Calculated properties

Calculations on FeGe3 (P-1) with DFT-r2SCAN yield a maximum local moment m_max of 1.19 μ_B, a Js of 0.00 T, an absolute value of the spin polarization at EF of 0.00 % and an energy advantage of parallel spin alignment over the best alternative arrangement of -32 meV per magnetic atom.
With DFT-r2SCAN, we obtain for Co3AuGa2 (Pmma) (remark: the magnetic order is undecided) a magnetization M of 0.8 μ_B/atom.
With DFT-r2SCAN, we obtain for NaNb8C6S4 (P2/m, #10) a ρ of 5.92 g/cm^3, a cohesive energy of 6.71 eV atom⁻¹ and a DOS(EF) of 0.114 per eV per atom.
With r2SCAN+rVV10, we obtain for Ba8Bi4Rh3IrO20 (P1, #1) a magnetization M of 0.0 μ_B/atom.